DFT results

formula & space group & case & functional & remark & result \\
\hline
Mo & Im-3m & vacancy-mediated aluminum diffusion on the molybdenum sublattice, path: the lowest for long-range travel & DFT-r2SCAN & - & diffusion barrier 1.55 eV \\
Si adatom on the Pd-terminated (10-11) surface of Fe2P-type Pd2Si & - & bulk-truncated surface, most stable termination & DFT-r2SCAN & this method missed its lab check on pure metals' adatoms; the crystal distorts easily, so it may depend on the cell; the path runs obliquely to this direction & activation energy for migration along [010] 0.68 eV; diffusion activation energy parallel to [010], including the defect formation energy, for the stoichiometric crystal at 300 °C 1.46 eV; migration energy barrier transverse to [010] 0.68 eV; diffusion activation energy normal to [010], including the defect formation energy, for the stoichiometric crystal at 300 °C 1.46 eV \\
missing titanium atom at the C54 TiSi2(111) surface terminated by silicon & - & ideal cut, with a the shortest axis and c the longest & DFT-r2SCAN & this method missed its lab check on pure metals' adatoms; a lower path may exist; uses lower magnetic states in which it wasn't relaxed; another, rearranged cut of this plane is lower & activation energy for migration along [-110] 2.86 eV; diffusion activation energy parallel to [-110], including the defect formation energy, for the stoichiometric crystal at 300 °C 3.99 eV; migration energy barrier transverse to [-110] 3.01 eV; diffusion activation energy normal to [-110], including the defect formation energy, for the stoichiometric crystal at 300 °C 4.14 eV \\
polar orthorhombic HfO2 & Pca21 & Ar_i diffusion, path: the lowest for long-range travel along one line, charge 0 & DFT-PBEsol & not checked against measurements & diffusion barrier 1.43 eV; activation volume for migration (positive when the barrier increases with pressure) -0.8 Å^3; slope of migration energy vs. tensile biaxial strain in the (001) plane 116 meV/%; strain derivative of the migration barrier for uniaxial stress along [100] (tensile strain positive) 57 meV/% \\
N3 Ta4 & I4/mmm & vacancy-mediated tungsten diffusion, alloy with ordered site occupancy, diffusing atom at a Ta lattice site, forming a pair with a missing Ta atom & HSE06 on r²SCAN geometries & not checked against measurements; a lower path may be missing; a hybrid on so coarse a k-mesh is unreliable in a metal; activation energies built on it missed their lab check & migration barrier within the (001) plane 4.33 eV \\
low quartz (SiO2) & - & Zr_i diffusion, path: the lowest for long-range travel along one line, charge +2 & DFT-PBEsol & not checked against measurements & diffusion barrier 0.36 eV; activation volume for migration (positive when the barrier increases with pressure) 7.3 Å^3 \\
Ru1 Si1 & Pm-3m & silicon self-interstitial & DFT-PBEsol & the same calculation in r2SCAN missed its lab check on diffusion in compounds; a lower path may exist & diffusion barrier 0.28 eV; diffusion activation energy Q, E_f + Em, stoichiometric composition at 300 °C 6.67 eV \\
aluminum adatom on the calcium-terminated (100) face of C15-type Al2Ca & - & bulk-truncated surface, most stable termination & RPBE & the same calculation in r2SCAN missed its lab check on pure metals' adatoms; this ideal face wouldn't be stable in equilibrium & hopping barrier in the slower of two perpendicular in-plane directions 0.76 eV; activation energy of diffusion, formation plus migration (along the slower of two perpendicular surface axes, stoichiometric crystal at 300 °C) 1.04 eV; barrier height for defect migration along the faster of two perpendicular surface axes 0.69 eV; activation energy of diffusion, formation plus migration (along the faster of two perpendicular surface axes, stoichiometric crystal at 300 °C) 0.97 eV \\
Rh1 Si1 & Pnma & Si_Rh-V_Rh pair & RPBE & the same calculation in r2SCAN missed its lab check on diffusion in compounds; a lower path may exist & migration barrier along c 2.55 eV; c-axis diffusion activation energy Q, E_f + Em, stoichiometric composition at 300 °C 6.72 eV; diffusion barrier along [001] with the lowest metastable state along the pathway as the energy zero 2.47 eV \\
aluminum adatom on the mixed aluminum–copper-terminated (100) face of CuAl in the C2/m structure & - & ideal bulk cut, most stable termination, unit cell with β = 125° & DFT-PBEsol & the same calculation in r2SCAN missed its lab check on pure metals' adatoms; a lower path may exist; this ideal face wouldn't be stable in equilibrium & migration energy barrier transverse to [0-10] 1.06 eV; diffusion activation energy normal to [0-10], including the defect formation energy, for the stoichiometric crystal at 300 °C 1.38 eV \\
diffusion of the pair of substitutional Al and a vacancy on Ti sites in bulk rock-salt TiN & - & - & DFT-r2SCAN & not checked against measurements & migration barrier Em 3.81 eV \\
Al1 Ru1 & Pm-3m & vacancy-mediated copper diffusion, occupying the Al lattice site, associated with a missing Al atom & PBEsol on r²SCAN geometries & not checked against measurements; a structure wasn't relaxed in its final electronic state; an upper bound; activation energies built on it missed their lab check & migration barrier in all three dimensions 3.29 eV; maximum saddle-point energy of the dopant-moving jumps, with the lowest dopant–vacancy pair as zero 1.20 eV \\
anatase (TiO2) & - & Mg_i diffusion, path: the lowest for long-range travel, charge +2 & DFT-PBEsol & not checked against measurements & diffusion barrier 0.58 eV; activation volume for migration (positive when the barrier increases with pressure) 2.3 Å^3; slope of migration energy vs. tensile biaxial strain in the (001) plane 70 meV/%; smallest signed change in migration barrier per unit tensile strain over all orientations, uniaxial stress along [100] -58 meV/%; highest change in migration barrier per unit tensile strain over all orientations, uniaxial stress along [100] 116 meV/% \\
Al3 Zr4 & P6/mmm & zirconium self-interstitial & DFT-r2SCAN & this method missed its lab check on diffusion in compounds; its lowest form is Zr on Al's site plus Al interstitial; a lower path may exist & basal-plane migration energy 0.38 eV; sum of defect formation energy and basal-plane migration barrier, stoichiometric crystal at 300 °C 5.35 eV; basal-plane migration barrier relative to the lowest metastable state on the path 0.16 eV; migration barrier along c 0.84 eV; c-axis diffusion activation energy Q, E_f + Em, stoichiometric composition at 300 °C 5.81 eV; diffusion barrier along [001] with the lowest metastable state along the pathway as the energy zero 0.65 eV \\
N1 Ti2 & P42/mnm & vacancy-mediated manganese diffusion, occupying the Ti lattice site, associated with a missing Ti atom & RPBE on r²SCAN geometries & not checked against measurements; activation energies built on it missed their lab check & migration barrier within the (001) plane 2.16 eV; upper limit on the migration energy for diffusion in all three dimensions 2.24 eV; maximum saddle-point energy of the dopant-moving jumps, with the lowest dopant–vacancy pair as zero 1.72 eV \\
Al3Ti(101) surface Al vacancy (D022, Al-terminated) & - & bulk-truncated surface, most stable termination & RPBE & the same calculation in r2SCAN missed its lab check on pure metals' adatoms; uses lower magnetic states in which it wasn't relaxed & activation energy for migration along [010] 0.63 eV; diffusion activation energy parallel to [010], including the defect formation energy, for the stoichiometric crystal at 300 °C 0.90 eV; migration energy barrier transverse to [010] 0.69 eV; diffusion activation energy normal to [010], including the defect formation energy, for the stoichiometric crystal at 300 °C 0.96 eV \\
zinc-blende SiGe & F-43m & Zn migration by the interstitial mechanism, an ordered alloy, path: the lowest for long-range travel, charge +2 & DFT-HSE06 & not checked against measurements & diffusion barrier 0.38 eV \\
Al vacancy on Au-terminated fluorite AuAl2(100) & - & bulk-truncated surface, most stable termination & RPBE & the same calculation in r2SCAN missed its lab check on pure metals' adatoms; its lowest form is 2 × Al vacancy plus Al adatom; a lower form of the defect may exist; this ideal face wouldn't be stable in equilibrium & Em 0.59 eV; Q (E_f + Em) for the stoichiometric crystal at 300 °C 0.87 eV; migration barrier counted from the lowest metastable state on its path 0.31 eV; saddle-point energy relative to the unreconstructed defect 0.25 eV \\
W & Im-3m & Ag migration by the vacancy mechanism, path: the lowest for long-range travel, on W's site, paired with a vacancy of W & DFT-PBEsol & - & diffusion barrier 1.76 eV \\
Al3 Cu2 & P-3m1 & aluminum self-interstitial & DFT-PBEsol & the same calculation in r2SCAN missed its lab check on diffusion in compounds & basal-plane migration energy 0.51 eV; sum of defect formation energy and basal-plane migration barrier, stoichiometric crystal at 300 °C 1.85 eV; migration barrier along c 0.59 eV; c-axis diffusion activation energy Q, E_f + Em, stoichiometric composition at 300 °C 1.93 eV \\
hexagonal La2O3 & P-3m1 & Ar migration by the interstitial mechanism, path: the lowest for long-range travel within one plane, charge 0 & DFT-HSE06 & not checked against measurements & diffusion barrier 0.64 eV \\
Ir1 Si1 & Pnma & vacant silicon site & RPBE & the same calculation in r2SCAN missed its lab check on diffusion in compounds; the perfect crystal would probably distort at 0 K; the crystal distorts easily, so it may depend on the cell & b-axis migration barrier 1.08 eV \\
Al3 Ni2 & P-3m1 & nickel self-interstitial & DFT-r2SCAN & this method missed its lab check on diffusion in compounds & basal-plane migration energy 2.67 eV; sum of defect formation energy and basal-plane migration barrier, stoichiometric crystal at 300 °C 3.23 eV \\
Re & P63/mmc & vacancy-mediated tungsten diffusion, occupying the Re lattice site, associated with a missing Re atom & DFT-r2SCAN & not checked against measurements & migration barrier in all three dimensions 1.67 eV; maximum saddle-point energy of the dopant-moving jumps, with the lowest dopant–vacancy pair as zero 1.01 eV; vacancy–solute binding energy, positive for attraction 0.11 eV \\